adsorbate-free (111) surface of CoSi<sub>2</sub> with Si/Co/Si as its top three atomic layers, C atom (in CH3Al; bonded to 3 H and Al) of reacted AlHMe2 (split into CH3Al (on Co and Si), H (on Co and Si) and CH3 (on Si)), 0.91 nm⁻² coverage; PBEsol ΔSCF on r2SCAN+rVV10 geometries (remark: not checked against measurements; other products may be lower); core-level C 1s binding-energy shift (relative to C bonded to 3 H and Al in gaseous AlHMe2, after adding the adsorbate-free surface's work function) -1.32 eV
CH<sub>2</sub>NCH(ads) → CHNCH(ads) + H(ads) on CoAl(110) with mixed Al/Co termination; rev-vdW-DF2 (remark: this method missed its lab check); intrinsic activation energy of the surface step, from the adsorbed reactant 0.90 eV
amorphous In-Ga-O with In:Ga = 1:2, O atom (bonded to 3 Ga; 3.08 Å from the defect) at an O vacancy (charge +2; the missing O was bonded to 1 In and 2 Ga; nearest metals Ga at 1.7 Å, Ga at 1.9 Å, In at 2.2 Å, In at 3.2 Å and Ga at 3.5 Å); LAK on r2SCAN geometries (remark: such values missed their lab check; a learned potential made the glass); oxygen-17 quadrupolar coupling C_Q 5.86 MHz
cubic TaN(100), initially unterminated, after 1.3 N/nm² were exchanged for 3 Cl each, lateral cell area of 0.77 nm²; r2SCAN+rVV10 (remark: from a provisional projection; r2SCAN+rVV10's magnetism here may be an artefact; the starting surface has a lower form); baseline mean ICOHP per surviving Ta–N back bond, prior to modification, surface Ta that goes on to bond 1 added Cl -4.10 eV; ICOHP_avg,after of retained Ta–N back bonds for surface Ta coordinated by 1 added Cl -3.89 eV
PH<sub>3</sub>/Pd(111), clean surface, undissociated, 0.95 molecules/nm²; rev-vdW-DF2 (remark: the same calculation in r2SCAN+rVV10 missed its lab check); E<sub>ad</sub> (negative values indicate attraction to the surface) -1.67 eV
pair of neutral H and Bi atoms in vacuum, lowest-lying state found, measured from the free-atom dissociation limit; scalar-relativistic CCSD(T) (remark: not checked against measurements); interaction potential at an internuclear distance of 0.07 Å 8885.3 eV; interaction potential at an internuclear distance of 0.1 Å 5054.0 eV; interaction potential at an internuclear distance of 0.125 Å 3443.8 eV; interaction potential at an internuclear distance of 0.15 Å 2451.6 eV; interaction potential at an internuclear distance of 0.2 Å 1368.8 eV; interaction potential at an internuclear distance of 0.25 Å 850.8 eV
reaction Rh(acac)3(g) + 7/2 CH3CH(CH3)OH(g) → Rh(s) + Hacac(g) + 7/2 CH3C(CH3)O(g) + 4 CH3CHO(g) + C2H4(g), Hacac: acetylacetone (enol), acac: acetylacetonate; RPBE//rev-vdW-DF2 (remark: this method missed its lab check, putting depositions too far uphill); reaction energy (electronic) 1.77 eV; reaction free energy at 200 °C with each gas at 1 bar -3.42 eV; reaction free energy at 300 °C with each gas at 1 bar -4.37 eV; reaction free energy at 400 °C with each gas at 1 bar -5.30 eV
pristine (0001) face of the α polymorph of Al<sub>2</sub>O<sub>3</sub>, ordered monolayer of the carboxylic acid C13H26O2 (R-COOH → RCOO* + H*, R = dodecyl, H* on a surface anion); rev-vdW-DF2 (remark: not checked against measurements; a small difference, which magnifies errors); energy change per molecule added on taking the packing density from 2.56 to 3.41 per nm² (negative if energy is released) -3.7 eV; energy change per molecule added on taking the packing density from 3.41 to 5.11 per nm² (negative if energy is released) -2.7 eV
initially bare (110)-oriented rutile TiO<sub>2</sub> after a surface uptake of 1.7 × 10¹⁴ HCl/cm², lateral cell area of 1.15 nm²; r2SCAN+rVV10 (remark: sensitive to the slab's thickness); vacuum-referenced VBM of the slab's upper half -7.92 eV; vacuum-referenced CBM projected on the upper half of the slab -5.39 eV
Al1 Mo3 (Pm-3n), point defect Ni<sub>Mo</sub>; r2SCAN + defect scattering theory (remark: not checked against measurements); residual resistivity increase per at.% of defects, dilute limit 56.0 μΩ cm per at.%
InGaZnO<sub>4</sub> in a low-density amorphous state at 5.53 g/cm³, In atom (bonded to 4 O; to 5 O without the defect; 2.89 Å from the defect) at interstitial H (charge -1; as a hydroxyl; nearest metals Zn at 2.4 Å, Zn at 2.4 Å, Ga at 2.5 Å, In at 2.9 Å and Ga at 2.9 Å); LAK on r2SCAN geometries (remark: such values missed their lab check, which had only other elements; a learned potential made the glass; metals trap two of the electrons, and in HSE06 such forms are almost never as stable as charge +1; includes a lasting rearrangement of the glass); C_Q(¹¹⁵In) 285 MHz
SiCl<sub>3</sub>CH<sub>3</sub> adsorbed on the Cu (111) facet; r2SCAN+rVV10//rev-vdW-DF2 (remark: the same calculation in rev-vdW-DF2 missed its lab check); adsorption energy, with more negative values meaning stronger binding -0.54 eV; reaction energy of formation from gaseous CH<sub>4</sub>, SiH<sub>4</sub>, HCl and H<sub>2</sub> -3.03 eV
MoCl<sub>5</sub>* → MoCl<sub>4</sub>* + Cl* on Mo(110) precovered with 5.3 NH/nm², simulation cell of 1.12 nm² in the surface plane; harmonic transition-state theory on optB88-vdW//rev-vdW-DF2 (remark: the same calculation in rev-vdW-DF2 missed its lab check on clean surfaces' barriers; the layer rearranges into a higher form than its reference, and a lower one may exist; an adsorbed state may be short-lived; it may split as it lands; may be too fast, as any rise to the separated fragments isn't counted; further bonds break past the saddle); log10 k<sub>fwd</sub> (s⁻¹) at 200 °C 11.4; log10 k<sub>fwd</sub> (s⁻¹) at 300 °C 11.6; log10 k<sub>fwd</sub> (s⁻¹) at 400 °C 11.8
indium phosphide (F-43m), compressed along the [110] axis, cell otherwise free to relax; r²SCAN (remark: past the first instability in r2SCAN); shortest interatomic distance d(In–P) at the highest stress for pairs that were neighbours before straining 2.5 angstrom; maximum In–P bond length at peak stress (bonds as defined in the unstrained crystal) 2.52 angstrom
pair of neutral Mn and Co atoms in vacuum, lowest electronic state found, head-on collision, vs. center-of-mass energy; scalar-relativistic MP2 (remark: not checked against measurements; less sure, as one determinant describes the pair poorly); turning-point distance for a collision energy of 1 eV 1.931 angstrom
reaction Al(Me-amd)(CH3)2* → Al(Me-amd)(CH3)* + CH3* on Ru(0001), Me-amd: N,N'-dimethylacetamidinate; rev-vdW-DF2 (remark: this method missed its lab check; a bond is so stretched that an adsorbate may be little more than its pieces); intrinsic activation energy of the surface step, from the adsorbed reactant 0.10 eV
HO<sub>2</sub>⁻-mediated Si–H bond oxidation of the Si model cluster Si(SiH<sub>3</sub>)<sub>2</sub>F–H in water, extra explicit H2O: 3, etchant: 1 mol/L, reaction type: multistep oxidation; ωB97M-V/SMD//B3LYP-D4 (remark: this method missed its lab check); E<sub>el</sub>(reactant complex) − E<sub>el</sub>(separated reactants) -38.8 kJ/mol; electronic energy of the adduct intermediate relative to the separated reactants -91.4 kJ/mol; electronic energy of the post-reactive complex measured from the reactants at infinite separation -512.9 kJ/mol
otherwise H-covered Si0.5Ge0.5(001)-2×1, strained to the lattice of Si (−2.0%), reaction SiH2Cl2(g) → SiH2Cl* + Cl* (dissociative adsorption) at the two atoms of one dimer (bare Si and bare Si), 2.36 nm² cell; transition-state theory on rev-vdW-DF2//r2SCAN+rVV10 (remark: r2SCAN+rVV10 missed its lab check on barriers; one random arrangement of the alloy); log10 k (s⁻¹) for barrier crossing from the adsorbed state, 800 °C 11.2; log10 k (s⁻¹) for barrier crossing from the adsorbed state, 1000 °C 11.3
gold (Fm-3m), hop of a single Mn impurity into an adjacent Au vacancy, jump vector (0, 0.5, 0.5) in fractional coordinates, jump length 2.92 Å; r2SCAN + a wind-force scattering model (remark: this method missed its lab check; the calculated sign isn't robust); wind effective charge–resistivity product K for current along the hop direction (negative if the atom is pushed with the electrons) -17 micro-ohm cm
a-Si<sub>3</sub>N<sub>4</sub> with chemisorbed MoO<sub>2</sub>Br (NH<sub>2</sub>: 4.3 nm⁻², NH: 4.3 nm⁻², formed via N-H* + MoO<sub>2</sub>Br<sub>2</sub> → N-MoO<sub>2</sub>Br* + HBr), reaction MoO2Br* + H2 → MoHO2* + HBr, lateral cell area: 1.16 nm²; HSE06-D3(BJ)//r2SCAN+rVV10 (remark: not checked against measurements; its edge-sharing tetrahedra may be unusually reactive; one patch of a glass that a learned potential made; the precursor's own reaction is doubtful; the slab has a lower form); E<sub>TS</sub> − E<sub>IS</sub>, with the adsorbed state as initial state (IS) 1.03 eV; ΔE‡ relative to the separated reactants 0.90 eV; E(separated products) − E(separated reactants) 1.34 eV
B-Ta2O5 (C2/c), interstitial As, in the growth that favours it most, with chemical potentials relative to the elements of 0 eV for As; r2SCAN with HSE06 band edges (remark: a lower state may be missing; not checked against measurements); formation energy at the VBM for charge state +3 -5.86 eV; formation energy at the VBM for charge state +2 -1.86 eV; formation energy at the VBM for charge state +1 1.37 eV; formation energy at the VBM for charge state 0 5.07 eV; formation energy at the VBM for charge state -1 8.54 eV; formation energy at the VBM for charge state -3 18.22 eV
diamond cubic silicon, nearest-neighbor N<sub>i</sub>–Sb<sub>Si</sub> pair, charge +1, spin 1/2, about Cs symmetry, nucleus: Sb with 4 Si at 2.57 to 2.67 Å, part of the defect, 3.32 Å from the atom with the most spin; HSE (remark: sensitive to the k-mesh; the isotropic part lacks core polarization); principal component of the ¹²¹Sb hyperfine A tensor with the lowest absolute value 669 MHz; intermediate-magnitude principal value of the ¹²¹Sb hyperfine tensor 747 MHz; largest-magnitude principal value of the ¹²¹Sb hyperfine tensor 789 MHz
pristine TiN(100) surface, reaction RuO4 → RuO3* + O* (dissociative adsorption), 1.16 nm² slab cell; r2SCAN+rVV10 (remark: other bonds change too; the saddle covers only a later part of the step); d(Ru–O) at the TS (bond cleaved) 2.87 angstrom; lower bound on the imaginary frequency of the transition state 157 cm-1
Al(CH<sub>3</sub>)<sub>3</sub>* + ScBr<sub>3</sub>* -> Al(CH<sub>3</sub>)<sub>3</sub>Br* + ScBr<sub>2</sub>* on Al/Sc-terminated Al<sub>3</sub>Sc (111); harmonic transition-state theory on r2SCAN+rVV10//rev-vdW-DF2 (remark: the same calculation in rev-vdW-DF2 missed its lab check on barriers; the saddle is only one stage's, and another may be higher; DFT didn't follow the whole path); log10 of the forward rate constant in s⁻¹ at 200 °C, per site at unit coverages 1.8; log10 of the forward rate constant in s⁻¹ at 300 °C, per site at unit coverages 4.0; log10 of the forward rate constant in s⁻¹ at 400 °C, per site at unit coverages 5.6